Computed values

Q: What does GGA-PBEsol give for the (11-20) surface of In5P3AsSb in R3m (8.7 Å film)?
A: The electron affinity is 3.9 eV.

Task: estimate the GGA-PBEsol result for the (010) surface plane of Nb₂O₅ (niobium pentoxide) in Pmmn, No. 59 (thickness t = 6.4 Å).
Answer: ionisation energy 5.8 eV
Experimentally, Nb2O5 (phase not stated) has an ionisation energy of 7.79 eV.

Task: estimate the GGA-PBE result for PdNiSeTe (112̄0) in P3m1, No. 156 (thickness t = 5.9 Å).
Answer: density of states N(E) averaged over approximately EF ± 0.2 eV 0.592 states/eV per atom

Q: What does GGA-PBEsol give for In₆P₅As (010) in Cm, No. 8 (thickness t = 6.3 Å)?
A: The ionisation energy is 5.1 eV.

Task: estimate the PET-OMat-S (machine-learned potential) result for Sc substituting for Zr in Zr4H7O in P-43m (1 in 8).
Answer: energy of substitution -0.5 eV

Task: estimate the vdW-DF-C09 result for Pb substituting for In (4-fold site) in InGaS3 in P1 (1 in 6) (remark: doubtful).
Answer: net spin magnetic moment per cell 0.485 μ_B and highest spin moment of any atom 0.134 μ_B

Task: estimate the HSE06@PBE result for a slab model of the (0001) surface of SiO₂ (silica) (thickness: approx. 7 Å).
Answer: electron affinity 4.4 eV

Task: estimate the DFT-LDA result for ordered Ge₀.₂Si₀.₈ (001) in C2/m, No. 12 (8.3 Å thick hydrogen-passivated film).
Answer: electron affinity 3.8 eV

Q: What does r2SCAN meta-GGA give for Ga₂Al₂GeO₈ (001) in C2/m, No. 12 (thickness t = 15.2 Å)?
A: The electron affinity is 4.8 eV.

Task: estimate the RPBE result for HfZrN2 in P3m1.
Answer: density of states N(E) averaged over approximately EF ± 0.4 eV 0.262 states/eV per atom

Task: estimate the GGA-PBE result for MgCdZnS3 in Cmc21.
Answer: electron band mass 0.20 m₀

Task: estimate the GGA-PBEsol result for a 2D form of SnMoS₂Se₂ in Pm, No. 6 (2 layers thick).
Answer: electron work function 5.6 eV

Q: What does r2SCAN meta-GGA give for Au substituting for Ir (site 2 of 2) in VIr3 in I4/mmm (1 in 24)?
A: The a is 3.831 angstrom, the c is 7.610 angstrom, the average distance from the impurity site to the 12 nearest atoms is 2.763 angstrom and the relative change in mean atomic volume is 0.778 %.

Q: What does HSE06@PBE give for Cd₃SeTe₂ in Imm2, No. 44?
A: The theoretical min. direct gap is 1.161 eV.

Task: estimate the GGA-PBE result for a Hg atom occupying an Al lattice site (Hg_Al) in ordered InGa₀.₅Al₀.₅O₃ in R3, No. 146 (site fraction 1/4).
Answer: net spin magnetic moment per cell 1 μ_B and highest spin moment of any atom 0.173 μ_B

Task: estimate the r2SCAN meta-GGA result for Sr₃Li in Fm3̄m, No. 225.
Answer: density of states N(E) averaged over approximately EF ± 0.4 eV 1.059 states/eV per atom